When a Ge substitutional (Ge_Al) in tetragonal aluminium (space group I4/mmm, #139) (1 out of 36) is calculated with PBEsol, the D(E) averaged from about 0.4 eV below to about 0.4 eV above EF is 0.392 states/eV per atom.
When Ga2PSb (space group R3m) is calculated with r2SCAN+SOC, the D(E) averaged from about 0.4 eV below to about 0.4 eV above EF is 0.038 states/eV per atom.
We ran optB88-vdW on RbAu4In6 (space group P-6m2) (remark: doubtful) and found that its D(E) averaged from about 0.4 eV below to about 0.4 eV above EF is 0.321 states/eV per atom.
When trigonal TaW3S4Se4 (space group P3m1, #156) is calculated with PBEsol, the D(E) averaged from about 0.4 eV below to about 0.4 eV above EF is 0.183 states/eV per atom.
We ran LDA on a P dopant on a S site (P_S) in hexagonal Na4CaCS (space group P-6m2, #187) (1 out of 4) and found that its D(E) averaged from about 0.4 eV below to about 0.4 eV above EF is 0.233 states/eV per atom.
We ran r2SCAN on tetragonal YCo2Ge2 (space group I4/mmm, #139) (remark: doubtful: the average over energy may be far from the value at the Fermi level itself, and can even change the other way) and found that its D(E) averaged from about 0.4 eV below to about 0.4 eV above EF is 0.561 states/eV per atom.
When Sb substituting for Fe in a sheet of FeGa2S4 (1 in 4) is calculated with PBEsol, the D(E) averaged from about 0.4 eV below to about 0.4 eV above EF is 0.382 states/eV per atom, the spin polarization near the Fermi level is -69.23 %, the M_tot per cell is 11.01 μB and the highest spin magnetic moment among all atomic sites is 3.034 μB.
We ran r2SCAN on Ta2WMoS8 (space group Pmm2) and found that its D(E) averaged from about 0.4 eV below to about 0.4 eV above EF is 0.319 states/eV per atom.
We ran GFN1-xTB (tight binding) on cubic Ge7C (space group P-43m, #215) and found that its D(E) averaged from about 0.4 eV below to about 0.4 eV above EF is 0.134 states/eV per atom, its Voigt–Reuss–Hill shear modulus is 36.49 GPa, its Young's modulus (Voigt–Reuss–Hill average) is 95.61 GPa, its highest Gamma-point phonon wavenumber of the calculated cell is 310.9 1/cm, its alloy formation energy referenced to the Fd-3m phases of carbon and germanium is 429.0 meV atom⁻¹ and its Poisson's ratio (Voigt–Reuss–Hill average) is 0.310.
When a neutral Ge vacancy in A15 Nb3Ge (space group Pm-3n) (32-atom cell) is calculated with PBEsol (remark: doubtful: the average over energy may be far from the value at the Fermi level itself, and can even change the other way), the D(E) averaged from about 0.4 eV below to about 0.4 eV above EF is 1.103 states/eV per atom.
When an Al dopant on a Ni site (Al_Ni) in tetragonal lutetium nickel borocarbide (space group I4/mmm, #139) (with 25% aluminum) is calculated with RPBE, the D(E) averaged from about 0.4 eV below to about 0.4 eV above EF is 0.354 states/eV per atom.
We ran LDA on orthorhombic HfZrTi3N5 (space group Imm2, #44) and found that its D(E) averaged from about 0.4 eV below to about 0.4 eV above EF is 0.407 states/eV per atom.
We ran SCAN on a neutral Pt-on-Li antisite (Pt_Li) in cubic NaLiPt4 (space group F-43m, #216) (24-atom host supercell) and found that its D(E) averaged from about 0.4 eV below to about 0.4 eV above EF is 0.543 states/eV per atom.
When the neutral Mo vacancy (V_Mo) in rhombohedral TaW6Mo (space group R-3m, #166) (32-atom host supercell) is calculated with SCAN, the D(E) averaged from about 0.4 eV below to about 0.4 eV above EF is 0.480 states/eV per atom.
We ran LDA on the neutral Os vacancy (V_Os) in B2 TiOs (32-atom host supercell) and found that its D(E) averaged from about 0.4 eV below to about 0.4 eV above EF is 0.305 states/eV per atom.
When a Li dopant on an Ag site (Li_Ag) (site 1 of 4) in trigonal AgAl (space group P3m1, #156) (1 out of 16) is calculated with PBEsol, the D(E) averaged from about 0.4 eV below to about 0.4 eV above EF is 0.317 states/eV per atom.
When the neutral La vacancy (V_La) (site 2 of 3) in rhombohedral LaY (space group R3m, #160) (24-atom host supercell) is calculated with LDA, the D(E) averaged from about 0.4 eV below to about 0.4 eV above EF is 1.548 states/eV per atom.
We ran PBE on a N dopant on a C site (N_C) in rhombohedral TiNbC2 (space group R-3m, #166) (1 out of 14) and found that its D(E) averaged from about 0.4 eV below to about 0.4 eV above EF is 0.330 states/eV per atom.
We ran PBE on rock salt aluminium arsenide and found that its D(E) averaged from about 0.4 eV below to about 0.4 eV above EF is 0.391 states/eV per atom.
We ran GFN1-xTB (tight binding) on a N dopant on a Se site (N_Se) in hexagonal NbWS2Se2 (space group P-6m2, #187) (with 25% nitrogen) and found that its D(E) averaged from about 0.4 eV below to about 0.4 eV above EF is 0.385 states/eV per atom.
We ran PBE+D3(BJ) on an As dopant on a Se site (As_Se) (site 2 of 3) in trigonal TaMoSSe3 (space group P3m1, #156) (1 out of 12) and found that its D(E) averaged from about 0.4 eV below to about 0.4 eV above EF is 0.480 states/eV per atom.
We ran PW91 on L1₁-ordered PtCu and found that its D(E) averaged from about 0.4 eV below to about 0.4 eV above EF is 0.493 states/eV per atom.
When monoclinic CoPd2NiGe4 (space group Pm, #6) is calculated with LDA, the D(E) averaged from about 0.4 eV below to about 0.4 eV above EF is 0.333 states/eV per atom.
When a Se dopant on an As site (Se_As) in rhombohedral SrCu4As2 (space group R-3m, #166) (1 out of 8) is calculated with r2SCAN, the D(E) averaged from about 0.4 eV below to about 0.4 eV above EF is 0.200 states/eV per atom.